Simulation summary

excess nitrogen atom in a-W2N, in one cell, at the most stable site, with nearby atoms W 2.10, W 2.12, W 2.12, W 2.16, W 2.21, W 2.22 Å away by r²SCAN (remark: a learned potential made the glass) -> lowest of the three N vibrational frequencies with host atoms fixed 468 1/cm, rigid-host ν_vib(N) for the middle of the three modes 490 1/cm, vibration frequency of the stiffest of the three nitrogen modes in a static host 555 1/cm
4H polytype of SiC (P6₃mc) with nitrogen substituted for 2.08% of its silicon atoms (1.0×10²¹ dopants per cm³), periodic supercell, dopant charge state q = 0, h site next to 4 C, undoped r2SCAN cell parameters, site point group 3m, SOC not included by r²SCAN (remark: not checked against measurements; another form is close in energy, and other methods may prefer it; one dopant per cell can't show mixed charge states) -> number of free carriers each dopant contributes to the host bands 0.00
perovskite BaTiO3 with 3 Ca for Ba in 8 formula units, one quasi-random cell, stress-free, space group Pmm2, pseudocubic axes a ≤ b ≤ c by r2SCAN+rVV10 (remark: not checked against measurements) -> length of lattice vector a 3.905 Å, lattice constant b 3.908 Å, unit cell parameter c 4.050 Å, cell volume divided by the number of formula units 61.81 Å^3
gas-phase dissociative ionization e⁻ + Ge(NMe2)3 → Ge(NMe2)2⁺ + NMe2 + 2 e⁻ by PBE0-D3(BJ)//ωB97X-D3(BJ) (remark: not checked against measurements) -> thermochemical onset at 0 K 8.26 eV
InGaZnO4 (amorphous, low density, 5.53 g/cm³), O atom (bonded to 1 In, 1 Ga and 1 Zn; 2.98 Å from the defect) at an O vacancy holding one H (charge -1; as H on metal; the missing O was bonded to 2 In, 1 Ga and 1 Zn; nearest metals Zn at 1.9 Å, Ga at 2.0 Å, In at 2.6 Å, In at 2.8 Å and Ga at 3.2 Å) by r²SCAN (remark: such values missed their lab check; a learned potential made the glass; metals trap two of the electrons, and in HSE06 such forms are almost never as stable as charge +1) -> NQCC C_Q for ¹⁷O 5.51 MHz, EFG asymmetry parameter η 0.35
reaction Hf(N(CH3)2)(NH2)* → Hf(HN(CH3)2)(NH)* on Hf/N-terminated HfN(100) by RPBE//rev-vdW-DF2 (remark: this method puts whole depositions too far uphill; the program warned about an electronic state) -> reaction energy for separately adsorbed reactants and products 0.68 eV
gaseous InCl2(NHtBu), name: (tert-butylamido)dichloroindium by ωB97M-V//ωB97X-D3(BJ) -> proportion of In 5s character in the extra electron's orbital in the optimised anion structure 36 %, proportion of In 5p character in the extra electron's orbital in the optimised anion structure 26 %, proportion of Cl 3p character in the extra electron's orbital in the optimised anion structure 19 %, proportion of N 2p character in the extra electron's orbital in the optimised anion structure 6 %, residual weight of the relaxed anion's extra-electron orbital after projecting out the occupied free-atom shells 6 %, root-mean-square orbital radius r_rms of the excess electron (relaxed anion) 2.1 Å
(101)-oriented α-cristobalite SiO2 with a single-silanol surface concentration of 4.9 × 10¹⁴ cm⁻², N atom (in C9H17HfN2O3; bonded to 2 C and Hf; accepting an H bond from O; one of 2 alike) of the adsorbed product of the step O-Hf(C5H5)(NMe2)2* + O3 → O-Hf(C5H5)(NMe2)(NMeCH2-OOOH)* (earlier: HfCp(NMe2)3 binds at O-H and loses NMe2 as HNMe2), θ = 0.61 nm⁻² by PBEsol ΔSCF on r2SCAN+rVV10 geometries (remark: its lab check passed, but had no case like this; the product may have lower forms) -> N 1s BE (vs. E_vac of the adsorbate-free surface, one-point calibration to experiment) 403.83 eV
monoclinic ZrO2 in P21/c, Te on O's site, in its lowest form at each charge by HSE06 (remark: the supercell may bias an open shell's anisotropy; not checked against measurements) -> CTL (0/-1) referenced to the valence band edge, cell volume changed hydrostatically by -1.5% 4.947 eV, CTL (0/-1) referenced to the valence band edge, cell volume changed hydrostatically by +1.5% 4.888 eV, defect level E(0/-1) − E_v, (001) biaxial strain of -2% 4.992 eV, defect level E(0/-1) − E_v, (001) biaxial strain of +2% 4.886 eV, CTL (0/-1) referenced to the valence band edge at -1% strain, uniaxial loading along [100] 4.951 eV, CTL (0/-1) referenced to the valence band edge at +1% strain, uniaxial loading along [100] 4.870 eV
clean TiN(100) surface, MoCl5 adsorbed on a full inhibitor layer of benzotriazole (bound by benzotriazole → C6H4N3* + ½ H2; 5.0 per nm²), less one molecule per cell,, surface cell area 1.78 nm² by r2SCAN+rVV10 (remark: not checked against measurements; it binds more strongly between the inhibitors; its electronic state is in doubt; the adsorbed precursor is ionized, so this holds only at about one per cell) -> energy of molecular adsorption, with negative values meaning bound -1.17 eV
a-InGaZnO (In:Ga:Zn = 2:1:2), O atom (neighbours Ga at 1.83 Å (which has 4 O), Zn at 1.93 Å (3 O), In at 2.16 Å (6 O); 3.09 Å from the defect) at an O vacancy holding one H (charge -1; as H on metal; the missing O was bonded to 2 In, 1 Ga and 1 Zn; nearest metals Zn at 1.9 Å, In at 2.0 Å, In at 2.5 Å, Ga at 2.6 Å and Zn at 3.2 Å) by r²SCAN (remark: such values missed their lab check; a learned potential made the glass; metals trap two of the electrons, and in HSE06 such forms are almost never as stable as charge +1) -> NQCC C_Q for ¹⁷O 3.75 MHz, EFG asymmetry parameter η 0.65
reactant complex of the gas-phase reaction Ru(EtCp)(dmpd) + Si(OH)(NH2)3 → Ru(OSi(NH2)3)(dmpd) + EtCpH, singlet; second reactant: a molecular model of a silanol on nitride; surface modeled: silicon nitride; EtCpH: 1-ethylcyclopentadiene, dmpd: 2,4-dimethylpentadienyl by ωB97X-D3(BJ) -> d(Ru–C) for the bond broken by the reaction 2.17 Å, ruthenium-carbon bond order from Mayer analysis for the bond that the reaction breaks 2.28, d(H–O) for the bond broken by the reaction 0.97 Å, hydrogen-oxygen bond order from Mayer analysis for the bond that the reaction breaks 0.86, d(Ru–O) for the bond formed by the reaction 3.57 Å, Mayer bond order of the new Ru–O bond made by the reaction 0.00
otherwise clean silicon (001)-(2×1) surface whose top atomic layer is germanium, reaction SnH2* → Sn* + H2(g) (elimination from an adsorbed fragment; the group's H leaves with one of its own H atoms) bridging the two atoms of one dimer (Ge and Ge), 2.36 nm² supercell by r2SCAN+rVV10 (remark: not checked against measurements; the surface rearranged as it relaxed) -> activation energy relative to the initial point of the path 0.84 eV, barrier for the back reaction of the adsorbed products 0.88 eV
polar dissociation of an isolated TaO(OH)3 molecule to TaO(OH)2⁺ and OH⁻ by electron impact by B2GP-PLYP-D3(BJ)//ωB97X-D3(BJ) (remark: not checked against measurements) -> thermochemical onset at 0 K 11.48 eV
HfSiO4 (amorphous), reaction Si-O + H2 → Si-H + H-O of one molecule with one Si-O bond, lowest identified by screening such bonds by PBE0-D3(BJ) on r2SCAN+rVV10 geometries (remark: barely checked against measurements; a learned potential made the glass; probably about 0.2 eV too low, to judge by coupled cluster on molecules; the search is unsure in glasses with a metal; the attacked bond doesn't fully break) -> energy of the transition state with respect to the separated reactants (free molecule and glass) 1.43 eV
Mo5As4 in I4/m, r2SCAN-relaxed structure by LAK + Boltzmann transport with a constant relaxation time (remark: the same calculation in r2SCAN missed its lab check on Hall coefficients for a constant mean free path; a component's sign depends on the scattering that is assumed; so anisotropic that a polycrystal's value can lie far from the mean) -> low-field ordinary Hall constant at 295 K for a field applied along the a direction (positive if hole-like) -4.25 ×10⁻¹⁰ m³/C, ordinary part of the weak-field Hall coefficient at 295 K for H//c (R_H < 0 if electron-like) -0.055 ×10⁻¹⁰ m³/C, directional mean of the ordinary Hall coefficient for ω_cτ ≪ 1 at 295 K (R_H < 0 for electrons) -2.85 ×10⁻¹⁰ m³/C